DFT results

lanthanum polyphosphate [C222$_1$, No. 20], compare: mixture
functional: BEEF-vdW
BEEF-vdW formation energy: -2.515 eV per atom
formation energy uncertainty from the BEEF-vdW ensemble: 0.180 eV per atom
ensemble error estimate for the energy with respect to the mixture of competing phases: 8 meV per atom
ensemble probability of stability against decomposition into its competing phases: 97 %

GeSb4Se7 [P-3m1], start: HSE06
functional: GW (G0W0@HSE06)
calculated energy band gap: 0.5 eV

Mn$_3$ZnC [Pm-3m, No. 221]
functional: r²SCAN
cell volume per atom: 13 A^3/atom

beta-zinc diphosphide
functional: r2SCAN+rVV10
Wulff shape elongation: 1.135
flatness of the equilibrium crystal habit: 1.21
Wulff area ratio A$_{hkl}$/A$_{total}$ for the dominant form: 44 %
Wulff-shape surface energy Σγ_hkl A$_{hkl}$/ΣA_hkl: 0.84 J/m^2
E$_{form}$ (5 nm NP): -0.177 eV per atom
sphericity of the Wulff shape: 0.90

zirconium monoarsenide [Fm-3m, No. 225]
functional: r²SCAN
D$_{calc}$: 6.78 g/cc
atomisation energy per atom: 5.55 eV per atom
N(E$_F$): 0.505 per eV per atom

rubidium platinocyanide (211) [Imma, No. 74]
functional: r²SCAN
E$_{vac}$ − E$_{VBM}$: 6.2 eV

InAl7N8 [Cm]
functional: HSE
ΔE$_f$: -1.3 eV per atom

Ti$_5$Ge$_4$ [Pnma, No. 62], compare: mixture
functional: RPBE against the same mixture relaxed again
RPBE energy relative to the mixture of competing phases: -15 meV per atom

SrCdSb [C2/m]
functional: r2SCAN+rVV10
D$_{calc}$: 5.54 g/cc
energy above the convex hull of competing phases: 52 meV per atom
atomisation energy per atom: 2.83 eV per atom

NiHf$_{15}$O$_{32}$ [P1, No. 1]
functional: r²SCAN
ΔE$_f$: -3.6 eV per atom

Ti$_6$C$_5$ [C2/m, No. 12]
functional: r2SCAN+rVV10
shear modulus G: 175 GPa
elastic modulus (E): 415 GPa

double perovskite La$_2$CoPtO$_6$
functional: r2SCAN+U
cell volume per atom: 13 A^3/atom

MgPd$_2$ [Pnma, No. 62], hydrogen at an interstitial site (H$_\text{i}$)
functional: r²SCAN
remark: in a cell of 24 atoms
binding energy for single-H insertion: 0.15 eV
relaxation volume of one H interstitial: 3.6 Å^3

LiTaO$_2$ [P6$_3$/mmc, No. 194], magnesium at an interstitial site (Mg$_\text{i}$)
functional: r²SCAN
remark: with one Li atom pushed out of its site, may include the filling of a band
binding energy for single-Mg insertion: -5.03 eV
intercalation voltage for one added Mg atom: -2.52 V

Tl$_2$Cu$_2$SnS$_4$ [Ibam, No. 72]
functional: r2SCAN+rVV10
bulk elastic modulus: 42 GPa

Cd12Zn3GeSe16 [I-43m]
functional: r2SCAN+rVV10
ΔE$_f$: -0.7 eV per atom